Calculated properties

Compound, Symmetry, Theory, Modulus of rigidity (G) [GPa], Young's modulus of elasticity [GPa]
Ti2Si, I4/mcm, DFT (PBEsol), 106, 257
Zn3Y2Ge, Pmc21, r2SCAN meta-GGA, 59, 141
NdGa, Cmcm, r2SCAN+rVV10, 33, 83
InPt5Si, P4/mmm, r2SCAN meta-GGA, 75, 202
paramontroseite VO2, -, r2SCAN meta-GGA, 60, 148
Al3Tc4, I4/mmm, r2SCAN meta-GGA, 131, 328
ScGeSi, Cmcm, r2SCAN meta-GGA, 67, 161
InZn2AgTe4, I-4, r2SCAN meta-GGA, 19, 50